First-principles data

film of ZrOS (110) (P213) on Si (100) (Fd-3m), coincidence cell 2; r2SCAN+rVV10 with HSE06 band edges; valence-band edge of ZrOS above that of Si -2.23 eV; conduction-band edge of ZrOS above that of Si 0.133 eV